First-principles data

Formula; Symmetry; Functional; Mass of iodine liberated in step 1 relative to initial sample mass [%]
PbI2Cl2; No. 15; r²SCAN+rVV10; 47.7
InAuI4; No. 11; r²SCAN+rVV10; 15.5